First-principles data

An O atom (bonded to 1 Ga and 3 Zn; 2.44 Å from the defect) at an O vacancy with one H 2.4 Å away (charge -1; as H on metal; the missing O was bonded to 3 In and 1 Ga; the metals nearest to the vacant site are Ga at 1.4 Å, In at 1.9 Å, In at 2.1 Å, In at 2.5 Å and Ga at 3.4 Å) in amorphous InGaZnO4 was studied in r²SCAN (remark: not checked against measurements; a learned potential made the glass; it may ionize in a larger cell; metals trap two of the electrons, and in HSE06 such forms are almost never as stable as charge +1; without the cell's charged background, about 0.2 eV higher per unit of positive charge; with the core hole its sign may differ), where its initial-state O 1s binding-energy shift (relative to its element's mean in the defect-free film) equals 0.00 eV and its initial-state O 1s binding-energy shift (relative to the same atom without the defect) equals -0.45 eV.
An O atom (bonded to 2 Ga and 1 Zn; 2.95 Å from the defect) at an O vacancy with one H 4.0 Å away (charge -1; as H on metal; the missing O was bonded to 1 Ga and 2 Zn; the metals nearest to the vacant site are Zn at 1.4 Å, Zn at 1.7 Å, Ga at 2.1 Å, Ga at 3.1 Å and Zn at 3.2 Å) in amorphous Ga-Zn-O with Ga:Zn = 1:2 was studied in r²SCAN (remark: not checked against measurements; a learned potential made the glass; metals trap two of the electrons, and in HSE06 such forms are almost never as stable as charge +1; without the cell's charged background, about 0.2 eV higher per unit of positive charge; with the core hole its sign may differ), where its initial-state O 1s binding-energy shift (relative to its element's mean in the defect-free film) equals -0.21 eV and its initial-state O 1s binding-energy shift (relative to the same atom without the defect) equals -0.07 eV.
Within r²SCAN, an O atom (bonded to 4 In; 3.05 Å from the defect) at an O vacancy with one H 2.3 Å away (charge -1; as H on metal; the missing O was bonded to 3 In; the metals nearest to the vacant site are In at 1.3 Å, In at 2.0 Å, In at 2.5 Å, In at 3.7 Å and In at 3.8 Å) in amorphous In-Ga-O with In:Ga = 3:1 (remark: not checked against measurements; a learned potential made the glass; the structure isn't a minimum in HSE06; it may ionize in a larger cell; metals trap two of the electrons, and in HSE06 such forms are almost never as stable as charge +1; without the cell's charged background, about 0.2 eV higher per unit of positive charge; with the core hole its sign may differ) is found to have an initial-state O 1s binding-energy shift (relative to its element's mean in the defect-free film) of 0.00 eV and an initial-state O 1s binding-energy shift (relative to the same atom without the defect) of 0.13 eV.
Within r²SCAN, an O atom (bonded to 3 In and 1 Zn; 3.20 Å from the defect) at an O vacancy (charge +2; the missing O was bonded to 1 In and 3 Zn; nearest metals Zn at 1.6 Å, Zn at 2.2 Å, Zn at 2.2 Å, In at 3.2 Å and In at 3.3 Å) in amorphous In-Zn-O with In:Zn = 1:2 (remark: not checked against measurements; a learned potential made the glass; includes a lasting rearrangement of the glass; without the cell's charged background, about 0.2 eV higher per unit of positive charge; with the core hole its sign may differ) is found to have an initial-state O 1s binding-energy shift (relative to its element's mean in the defect-free film) of 0.07 eV and an initial-state O 1s binding-energy shift (relative to the same atom without the defect) of -0.15 eV.
Within r²SCAN, an O atom (bonded to 1 In and 3 Zn; 3.98 Å from the defect) at interstitial H (charge -1; as H on metal; nearest metals In at 1.8 Å, Zn at 1.8 Å, Zn at 2.8 Å, Zn at 2.9 Å and Zn at 3.0 Å) in amorphous In-Zn-O with In:Zn = 1:5 (remark: not checked against measurements; a learned potential made the glass; usually not the lowest form at this charge; without the cell's charged background, about 0.2 eV higher per unit of positive charge; with the core hole its sign may differ) is found to have an initial-state O 1s binding-energy shift (relative to its element's mean in the defect-free film) of -0.07 eV and an initial-state O 1s binding-energy shift (relative to the same atom without the defect) of -0.16 eV.
An O atom (bonded to 3 In; 2.09 Å from the defect) at interstitial H (charge -1; as a hydroxyl; nearest metals In at 2.4 Å, In at 2.7 Å, In at 2.7 Å, In at 3.3 Å and In at 3.4 Å) in amorphous In-Zn-O with In:Zn = 2:1 was studied in r²SCAN (remark: not checked against measurements; a learned potential made the glass; it may ionize in a larger cell; metals trap two of the electrons, and in HSE06 such forms are almost never as stable as charge +1; without the cell's charged background, about 0.2 eV higher per unit of positive charge; with the core hole its sign may differ), where its initial-state O 1s binding-energy shift (relative to its element's mean in the defect-free film) equals -0.36 eV and its initial-state O 1s binding-energy shift (relative to the same atom without the defect) equals 0.28 eV.
Within r²SCAN, an O atom (bonded to 1 In and 2 Ga; to 1 In and 3 Ga without the defect; 2.90 Å from the defect) at an O vacancy (charge +2; the missing O was bonded to 2 In and 1 Ga; nearest metals In at 2.1 Å, In at 2.4 Å, Ga at 2.8 Å, Ga at 3.1 Å and Zn at 3.3 Å) in amorphous multicomponent oxide with In, Ga and Zn cations in a mole ratio of 2:3:1 (remark: not checked against measurements; a learned potential made the glass; includes a lasting rearrangement of the glass; without the cell's charged background, about 0.2 eV higher per unit of positive charge; with the core hole its sign may differ) is found to have an initial-state O 1s binding-energy shift (relative to its element's mean in the defect-free film) of 0.17 eV and an initial-state O 1s binding-energy shift (relative to the same atom without the defect) of -0.13 eV.
An O atom (bonded to 1 Ga and 2 Zn; 2.86 Å from the defect) at an O vacancy (charge +2; the missing O was bonded to 1 Ga and 3 Zn; nearest metals Zn at 2.3 Å, Zn at 2.5 Å, Zn at 2.6 Å, Ga at 2.8 Å and Zn at 3.2 Å) in amorphous multicomponent oxide with In, Ga and Zn cations in a mole ratio of 1:3:6 was studied in r²SCAN (remark: not checked against measurements; a learned potential made the glass; includes a lasting rearrangement of the glass; without the cell's charged background, about 0.2 eV higher per unit of positive charge; with the core hole its sign may differ), where its initial-state O 1s binding-energy shift (relative to its element's mean in the defect-free film) equals 0.05 eV and its initial-state O 1s binding-energy shift (relative to the same atom without the defect) equals 0.41 eV.